{"compound": "grossular (Al2Ca3Si3O12)", "system": "silicon vacancy defect", "method": "r²SCAN with HSE06 band edges", "remark": "further charges may be stable", "number of unpaired electrons in the -2 charge state": 2, "number of unpaired electrons in the -3 charge state": 1, "number of unpaired electrons in the -4 charge state": 0.00}
{"compound": "MgCa4Si2N6", "space_group": "Fddd, orthorhombic", "system": "oxygen on the nitrogen site, Wyckoff position 32h (0.09, 0.37, 0.45)", "method": "r²SCAN with HSE06 band edges", "remark": "further charges may be stable", "number of unpaired electrons in the +1 charge state": 0.00, "number of unpaired electrons in the 0 charge state": 1}
{"compound": "HgCdS2", "space_group": "Pmn21", "system": "interstitial S", "method": "r²SCAN+rVV10 with HSE06 band edges", "remark": "further charges may be stable", "number of unpaired electrons in the +3 charge state": 1, "number of unpaired electrons in the +1 charge state": 1, "number of unpaired electrons in the 0 charge state": 0.00}
{"compound": "4H-SiC", "system": "arsenic interstitial defect", "method": "r²SCAN with HSE06 band edges", "remark": "further charges may be stable", "number of unpaired electrons in the +3 charge state": 0.00, "number of unpaired electrons in the +2 charge state": 1, "number of unpaired electrons in the +1 charge state": 0.00, "number of unpaired electrons in the 0 charge state": 1, "number of unpaired electrons in the -1 charge state": 0.00}
{"compound": "ZnCaO2", "space_group": "Pna21, orthorhombic", "system": "zinc self-interstitial", "method": "r²SCAN with HSE06 band edges", "number of unpaired electrons in the +2 charge state": 0.00, "number of unpaired electrons in the +1 charge state": 1, "number of unpaired electrons in the 0 charge state": 0.00}
{"compound": "inverse spinel SnMg2O4", "space_group": "Imma, orthorhombic", "system": "magnesium vacancy defect, 4c position, (x, y, z) = (0.25, 0.25, 0.25)", "method": "r²SCAN with HSE06 band edges", "number of unpaired electrons in the +2 charge state": 0.00, "number of unpaired electrons in the 0 charge state": 0.00, "number of unpaired electrons in the -1 charge state": 1, "number of unpaired electrons in the -2 charge state": 0.00}
{"compound": "Li3BN2", "space_group": "P21/c", "system": "N vacancy, site 4e at 0.49 0.2 0.13", "method": "r²SCAN with HSE06 band edges", "remark": "further charges may be stable", "number of unpaired electrons in the +1 charge state": 0.00, "number of unpaired electrons in the 0 charge state": 1, "number of unpaired electrons in the -1 charge state": 0.00, "number of unpaired electrons in the -2 charge state": 1}
{"compound": "collinsite (Ca2Mg(PO4)2·2H2O)", "system": "hydrogen vacancy defect, crystallographic site 2i, (x, y, z) = (0.08, 0.17, 0.68)", "method": "r²SCAN with HSE06 band edges", "number of unpaired electrons in the +1 charge state": 0.00, "number of unpaired electrons in the 0 charge state": 1, "number of unpaired electrons in the -1 charge state": 0.00}